Computed values

| crystal | symmetry | functional | DOS near EF (about ±0.4 eV) [states/eV per atom] | spin polarisation near the Fermi level [%] | largest atomic spin magnetic moment [Bohr magnetons] |
|---|---|---|---|---|---|
| MnIr5 | P2/m, no. 10 | r²SCAN | 0.846 | 23.57 | 3.445 |